Q: What does PET-OMAD-S (machine-learned potential) give for the (110) surface of HfPdAgIn in F4̄3m (t_film = 7.0 Å)?
A: The surface energy per unit area is 1.32 J/m2.

Task: estimate the r2SCAN+rVV10 result for Pb₄S₂SeTe in R3̄m (remark: doubtful).
Answer: hole effective mass (harmonic mean over directions) 0.129 m0

Q: What does r²SCAN give for the (100) surface of ScNbSi in P4/nmm (t_film = 9.6 Å)?
A: The theoretical band gap is 0.00 eV.

Task: estimate the HSE06 result for the (100) surface of Pt₄CuAl₃ in Fmmm (t_film = 9.9 Å) (remark: doubtful).
Answer: N(E) within ~0.2 eV of EF 0.311 states/eV per atom

Task: estimate the r²SCAN result for a neutral Co self-interstitial in IrCoPbO₆ in P312 (27-atom simulation cell) (remark: doubtful: the cells may be in different spin or electronic states, so their differences needn't come from the stated change).
Answer: N(E) within ~0.4 eV of EF 0.343 states/eV per atom

Q: What does r2SCAN+D3(BJ)-ATM give for Cl substituting for Te in BeTe in F-43m (1 in 27) (remark: doubtful)?
A: The substitution energy E_sub is 1.31 eV.

Q: What does PBEsol+DMFT give for the (100) surface of Fe₃Ir₈ in C2/m (t_film = 4.1 Å)?
A: The theoretical band gap is 0.00 eV.

Task: estimate the r²SCAN result for the (11-20) surface of Co4PtNi in P6/mmm (8.0 Å film).
Answer: surface energy per unit area 2.17 J/m2